Calculated properties

In2S3 [R-3c], (10-10) surface, 3.8 Å film by HSE06 → mean nearest-neighbor separation 2.466 Å, slab thickness between the outermost nuclei 2.745 Å, shortest interatomic distance 2.440 Å
Al2InGaTe2Se2 [Pm] by PET-MAD-S 1.6+D3(BJ) (machine-learned potential) → compression modulus 27 GPa
Rb₂RuI₆ [Fm-3m] by HSE06 (remark: doubtful: the run may have ended in a false, metastable or unconverged electronic or spin state) → harmonic average of the effective mass of holes over crystal directions 0.705 m_0
Y4RuIr2 [R-3m], neutral Y vacancy (7-fold site), 28-atom cell by r²SCAN+SOC → DOS near EF (about ±0.4 eV) 0.618 states/eV per atom
ScNiSi₃ [Cmmm] by PBEsol → DOS near EF (about ±0.4 eV) 0.250 states/eV per atom
CsCu2Cl2I [P21/m], (100) surface, 21.2 Å film by PET-OMAD-S+D3(BJ) (machine-learned potential) → surface formation energy 0.3 J m-2
MgFeAlO₄ [Imma], neutral iron-on-magnesium antisite (Fe_{Mg}), 28-atom supercell by WC (remark: doubtful) → theoretical max. energy gap near EF 0.506 eV
Ba2Zn2O2SeTe [P3m1] by PBEsol → theoretical direct band gap 0.993 eV
MnW₃Fe₂B₄ [Amm2] by TM (remark: doubtful: it includes the strain energy of another functional's geometry) → excess enthalpy over a mechanical mixture of P4/mbm Mn₂FeB₂ and P4/mbm W₂FeB₂ 8.120 meV/atom
ordered Sr₀.₇₅Ca₀.₂₅Al₂ [P3m1], lanthanum replacing strontium (La_{Sr}) (next to 12 Al and 4 Sr), 1 of 9 replaced by HSE06 → DOS near EF (about ±0.4 eV) 0.411 states/eV per atom
Ca₃Mg₈La [R3m], neutral magnesium-on-lanthanum antisite (Mg_{La}), 48-atom supercell by HISS → DOS near EF (about ±0.4 eV) 0.552 states/eV per atom
orthorhombic PtSi [Pnma] by r2SCAN → DOS near EF (about ±0.4 eV) 0.237 states/eV per atom
Sr2MnWO6 [P21/c], neutral Sr vacancy, 40-atom cell by HSE12 (remark: not the ground state) → theoretical max. energy gap near EF 1.136 eV, theoretical gap between the highest occupied and lowest unoccupied levels 0.000 eV, total spin moment per cell 18 μ_B, maximum site-projected spin moment 4.340 μ_B
Rh₄NiIn₅ [P4/mmm], aluminum replacing indium (Al_{In}) (site 1 of 3), 1 of 20 replaced by SOGGA11 (remark: doubtful: it includes the strain energy of another functional's geometry) → substitution energy -1.0 eV
Ca5ZnIn4, (110) film, about 8 Å thick, with Cd for the outermost In by r2SCAN → theoretical bandgap energy 0.0 eV
monoclinic Cu₂SiS₃ [Cc] by r2SCAN (remark: doubtful: it includes the strain energy of another functional's geometry) → formation energy -0.6 eV atom⁻¹